At the PBEsol level, a neutral vacant Fe site (Va_Fe) in FeCo6Pt in P4/mmm (32 atoms/cell) shows a DOS near EF (about ±0.4 eV) of 1.235 states/eV per atom, a spin polarisation near the Fermi level of -56.06 %, a M_tot per cell of 48.63 Bohr magnetons and a largest local magnetic moment (spin contribution) of 2.489 Bohr magnetons.